Q: What does PBEsol+D3 give for ordered Mg$_{0.5}$Zn$_{0.5}$Se [I-42d]?
A: The harmonic average of the effective mass of holes over crystal directions is 0.367 mₑ, the VRH shear modulus G is 18.30 GPa, the VRH Young's modulus is 50.06 GPa, the C$_{11}$ is 77.92 GPa, the C$_{12}$ is 55.48 GPa and the C$_{13}$ is 56.86 GPa.

Task: estimate the EV93 result for MgCs$_{2}$C$_{2}$O$_{6}$ [R-3m] (remark: doubtful).
Answer: harmonic average of the effective mass of holes over crystal directions 2.101 mₑ

Task: estimate the optB88-vdW result for Sc$_{2}$S$_{2}$Se [Immm].
Answer: harmonic average of the effective mass of holes over crystal directions 0.332 mₑ

Task: estimate the DFT (LDA) result for GaB$_{2}$N$_{2}$P [I-4m2].
Answer: harmonic average of the effective mass of holes over crystal directions 0.331 mₑ

Task: estimate the MS-PBEl result for Al$_{3}$AsSb$_{2}$ [P3m1].
Answer: harmonic average of the effective mass of holes over crystal directions 0.222 mₑ

Q: What does DFT-PBEsol give for TiNa$_{3}$F$_{7}$ [R3m] (remark: doubtful)?
A: The harmonic average of the effective mass of holes over crystal directions is 3.858 mₑ.

Q: What does DFT-PBEsol give for K2ZnGeO4 [I-4]?
A: The harmonic average of the effective mass of holes over crystal directions is 2.460 mₑ, the VRH shear modulus G is 24.73 GPa, the VRH Young's modulus is 65.38 GPa, the C$_{11}$ is 133.7 GPa and the C$_{12}$ is 40.45 GPa.

Task: estimate the vdW-DF2 result for Mo$_{3}$S$_{5}$Se [R3] (remark: doubtful).
Answer: harmonic average of the effective mass of holes over crystal directions 1.348 mₑ

Q: What does BEEF-vdW give for Al$_{3}$In$_{3}$P$_{5}$As [P3m1]?
A: The harmonic average of the effective mass of holes over crystal directions is 0.281 mₑ.

Task: estimate the DFT (LDA) result for Sc2Se3 [P21/m].
Answer: harmonic average of the effective mass of holes over crystal directions 0.332 mₑ, VRH shear modulus G 27.65 GPa, VRH Young's modulus 69.61 GPa, ν (Hill average) 0.259 and longitudinal sound speed in the polycrystalline material 4.222 km s⁻¹

Task: estimate the PBEsol+U result for CdCaSi$_{2}$N$_{4}$ [I-4].
Answer: harmonic average of the effective mass of holes over crystal directions 1.263 mₑ

Task: estimate the rev-vdW-DF2 result for B2NP [P-4m2] (+1.6% biaxial strain in the (001) plane).
Answer: harmonic average of the effective mass of holes over crystal directions 0.301 mₑ